Computed values

Calculations on Zn$_2$SnO$_4$ (P$_{4122}$) doped with 3.1×10^21 cm^-3 Mo on Zn sites (12.5% substitution) (neutral dopant in a periodic supercell, site coordinated by 6 O, undoped r2SCAN lattice parameters, without SOC) with DFT (r2SCAN) (remark: not checked against measurements) yield a band velocity relative to the undoped band's (corrected for the array's band folding, at the Fermi surface) of 0.89, a spectral weight kept by the unfolded band (at the Fermi surface) of 94 %, a share of the band on Mo (at the Fermi surface) of 3.1 % and a share of the band on the replaced atom before doping (at the Fermi surface) of 1.9 %.